Computed values

Calculations on a (100) film of Au1 Cu2 Zn1 (≈8 Å thick, Au → Ag substitution at the outermost Au sites) with DFT-HSE06 (remark: doubtful) yield a density of states N(E) averaged over approximately E$_F$ ± 0.2 eV of 0.250 states/eV per atom.

With DFT-PBEsol, we obtain for Co1 Si31 (P1) (middle pair) a computed energy separation between the highest filled and lowest empty states of 0.000 eV.

With SOGGA, we obtain for half-Heusler HfRuSb a density of states N(E) averaged over approximately E$_F$ ± 0.4 eV of 1.021 states/eV per atom.

Calculations on the (11-20) surface of KLiPdCl6 (P312) (6.3 Å film) with DFT-HSE06 yield a surface energy γ of 0.12 J/m^2.

With DFT-r2SCAN, we obtain for a $\mathrm{S_{As}}$ center (site 1 of 2) in As1 Ga3 N1 P1 (Cm) (1-in-6 replacement) a substitution energy of -0.24 eV.

Calculations on the (001) surface of CaCo4Sn6 (I-42m) (13.9 Å film) with DFT-HSE06 (remark: doubtful: it includes the strain energy of another functional's geometry) yield a surface energy γ of 1.21 J/m^2.

With DFT-r2SCAN, we obtain for a neutral $\mathrm{Y_{Pt}}$ center (5-fold site) in Cu1 Ge4 Pt3 Y2 (P$\bar{4}$m2) (30 atoms per supercell, pure elements as reference) a formation enthalpy of 2.89 eV.

Calculations on LaPdNiGe2 (P4/nmm) with DFT-HSE06 yield a computed band gap E$_g$ of 0.00 eV.

Calculations on a neutral $\mathrm{v_{Se}}$ center (next to 2 Mo and 1 V) in a sheet of Mo1 Pt1 Se6 V1 (27-atom supercell) with DFT-HSE06 yield a WF of 5.49 eV.

With MS1, we obtain for HfTiSnS6 (R3) (remark: doubtful: it includes the strain energy of another functional's geometry) a formation energy from the elements of -1.07 eV/atom.

With DFT (LDA), we obtain for the (10$\bar{1}$0) surface of Ag1 Cu2 Pd3 (P$\bar{3}$m1) (7.1-Å-thick slab) a WF of 5.09 eV.

With DFT-r2SCAN, we obtain for the (11$\bar{2}$0) surface of B2 Nb4 S1 Sn1 (P$\bar{6}$m2) (6.6-Å-thick slab) a ⟨d$_{NN}$⟩ of 2.321 Å, a z$_{max}$ − z$_{min}$ of the slab's atomic positions of 5.555 Å and a shortest interatomic contact of 2.172 Å.

Calculations on Ga1 N1 Ti3 (P4/mbm) with DFT-PBEsol yield an atomic volume of 13.4 Å3/atom.

Calculations on a neutral $\mathrm{As_{Ga}}$ center (site 4 of 4) in As1 Ga8 P7 (Fmm2) (32 atoms per supercell, pure elements as reference) with PET-OMAD-S (machine-learned potential) yield a formation enthalpy of 2.08 eV.

With MACE-MPA-0+D3(BJ) (machine-learned potential), we obtain for Nb2Ir2GaBi (I-42d) an atomic volume of 19.6 Å3/atom.

Calculations on RaAgPoF (P4/nmm) with DFT-PBEsol yield an atomic volume of 26.3 Å3/atom.

Calculations on the (110) surface of NbPdZn2 (P4/mmm) (6.1 Å film) with DFT-PBEsol (remark: doubtful) yield a density of states N(E) averaged over approximately E$_F$ ± 0.2 eV of 0.792 states/eV per atom.

Calculations on Hg2ZnSeTe2 (Cm) with DFT-PBEsol yield a formation energy from the elements of -0.26 eV/atom.

Calculations on Br2 Nb6 Pd3 S16 (Cm) (closely spaced impurity pair) with r2SCAN+D3(BJ) yield a density of states N(E) averaged over approximately E$_F$ ± 0.4 eV of 0.212 states/eV per atom.

With r2SCAN+rVV10+SOC, we obtain for a neutral $\mathrm{V_{B}}$ center in Au1 B1 Ba2 Pd6 (R$\bar{3}$m) (40-atom supercell) a density of states N(E) averaged over approximately E$_F$ ± 0.4 eV of 0.363 states/eV per atom.

Calculations on a sheet of Bi1 In1 S1 (C2/m) (5 ML) with rVV10 yield a m$_h$* (harmonic average over directions) of 0.151 mₑ.

With DFT-HSE06, we obtain for a neutral $\mathrm{Zn_{Pt}}$ center (4-fold site) in Pt7 Si2 Zn1 (I4/mmm) (30 atoms per supercell, pure elements as reference) (remark: doubtful: it includes the strain energy of another functional's geometry) a formation enthalpy of 1.38 eV.

With DFT-PBEsol, we obtain for the (101) surface of alpha-TeO$_2$ (4.1-Å-thick slab) an EA of 3.66 eV.

Calculations on a $\mathrm{Ag_{In}}$ center in In2 Zn1 Zr3 (P4/mmm) (1-in-18 replacement) with DFT-r2SCAN yield a density of states N(E) averaged over approximately E$_F$ ± 0.4 eV of 0.726 states/eV per atom.